Calculated properties

crystal; space group; system; method; remark; result
amorphous In-Ga-Zn oxide (In:Ga:Zn = 5:1:6); -; O atom (bonded to 4 In at 2.13 to 2.38 Å), defect-free, quenched sample 6; LAK on r2SCAN geometries; "such values missed their lab check; a learned potential made the glass"; nuclear quadrupole coupling constant C_Q of ¹⁷O -2.22 MHz
bare Si(111), with adatoms and rest atoms (2×2); -; "C atom (bonded to H and 2 C; C-C 1.34 to 1.48 Å; one of 2 alike) of intact adsorbed aniline, coverage 0.65 per nm²"; r2SCAN ΔSCF on r2SCAN+rVV10 geometries; "the real surface's full reconstruction is left out; less sure, as electrons probably drifted into a level that the hole pulls down"; binding energy Eb of the carbon 1s level with respect to the vacuum level of the surface without adsorbates (calibrated to one measured line) 288.84 eV
bare Ru(0001); -; "gain peak (mostly the C-O stretch of CO bonded to W; the higher in wavenumber of 2 such) in the infrared difference spectrum (after less before, reacting groups only, field normal to the surface, 20 cm-1 line width) of the step W(CO)6 → W(CO)5* + CO*, 1.0 nm² cell"; r2SCAN+rVV10; "not checked against measurements; the product may have lower forms"; IR intensity gained per cell (single-line equivalent at equal height) 700 km/mol
bare Cu(110) substrate; -; ordered monolayer of the thiol C6H6S (R-SH → RS* + ½ H2, R = phenyl); BEEF-vdW on rev-vdW-DF2 geometries; "this kind of calculation missed its lab check; without the metal adatoms that real thiolates bind; at one density or more, a ring has leant over, and binds through its carbons"; surface density that minimises the energy per adsorbed molecule (3.19, 3.72 and 4.46 compared) 4.46 molecules/nm²
gas-phase reaction Ru(C2H5)Cp(CO)2 + HOSiH2OSiH2OH → Ru(OSiH2OSiH2OH)Cp(CO)2 + C2H6; -; "path: proton relay through the neighboring OH; second reactant: a molecular model of a pair of neighbouring silanols; surface modeled: silica"; PBE0-D3(BJ) on a saddle from the learned potential OrbMol-v2; "not checked against measurements; DFT didn't confirm this saddle; the direct proton transfer may be lower"; ΔEel(separated reactants → TS) for step 2 of 2 on the singlet potential energy surface 142.0 kJ mol⁻¹
reaction Ir(cyclo[CCHCHCHCH])* → Ir* + cyclo[CCHCHCHCH]* on Si-terminated IrSi(011) (axes b < a < c) precovered with 15.3 Si per nm²; -; 1.57 nm² cell; harmonic transition-state theory on RPBE//rev-vdW-DF2; "the surface itself rearranges; an adsorbed state may be short-lived; the saddle has no imaginary mode on a rigid slab; the layer is metastable"; log10(k_rev/s⁻¹) at 300 °C, per site at unit coverages -1.1
beta-Ga2O3; -; beryllium–magnesium defect pair (Be(Ga)–Mg(Ga)), in its lowest form at each charge; r²SCAN; not checked against measurements; "ΔV_rel (q = -1, EF = EV) -3.4 Å3; ΔV_rel (q = -1, EF = EC) -10.6 Å3"
α-cristobalite SiO2(101) surface with a single-silanol density of 4.9 nm⁻²; -; reaction O-H* + Fe(acac)3 → O-Fe(acac)2* + Hacac (first ligand exchange), 1.63 nm² cell; r2SCAN+rVV10; -; r(Fe-O), bond formed, in the product geometry 1.85 Å
reaction Al(CH3)3* → Al(CH3)2* + CH3* on Al-terminated RuAl(100) precovered with 2.5 Me-amd per nm²; -; 1.61 nm² cell, Me-amd: N,N'-dimethylacetamidinate; harmonic transition-state theory on RPBE//rev-vdW-DF2; "the layer rearranges into a higher form than its reference, and a lower one may exist; any barrier to entering the layer is left out"; log10 of the probability of reaction per impinging gas molecule at 300 °C, provided the layer does not block it -24.2
wurtzite AlN; P63mc; lithium on the aluminum site (Li(Al)), charge 0, spin 1, about Cs symmetry, nucleus: Al with 4 N at 1.87 to 1.89 Å, 1.89 Å from the atom with the most spin; PBEsol on HSE06 geometries; the isotropic part lacks core polarization; "a_iso(²⁷Al) -8.89 MHz; ²⁷Al anisotropic hyperfine constant b (A∥ = a + 2b) 0.46 MHz"
nucleophilic cleavage by F⁻ of the Si–N bond in the SiF3-N(SiH3)2 cluster model of Si3N4 in aqueous media; -; 2 further explicit waters, etchant at 1 mol/L, associative path; DLPNO-CCSD(T)/CBS//B3LYP-D4 plus ωB97M-V/SMD solvation; "this method missed its lab check; ωB97M-V's Si-N barriers are far below those from measured etch rates"; "effective activation Gibbs energy at 25 °C (maximum rise above the lowest preceding minimum, reactants included) 72.2 kJ mol⁻¹; log10 k (Eyring, per bond, k in s⁻¹, 25 °C, 1 M etchant) 0.1"
amorphous HfF4; -; ligand transfer F* + BBr3 → Br* + BFBr2, which hands Br to a top Hf atom (originally bonded to 6 F), 1.39 nm² cell; HSE06-D3(BJ)//r2SCAN+rVV10; "not checked against measurements; one site of one small amorphous model"; "energy of the most strongly bound state found relative to the separated reactants -1.01 eV; reaction energy from the most strongly bound state found to the separated products 0.47 eV"